Computed values

- Al on In's site with added H near the interface of amorphous Al2O3 on bixbyite In2O3(001), 6.6 Å into the bixbyite In2O3 from interface 1: HISS (remark: one site in one model; not checked against measurements) binding energy (positive if bound) relative to a free H atom (charge +1 before and after) 4.91 eV, binding energy (positive if bound) relative to a free H atom (Fermi level at mid-gap of bixbyite In2O3) 4.12 eV, binding energy (positive if bound) relative to a free H atom (Fermi level at the CBM of bixbyite In2O3) 2.35 eV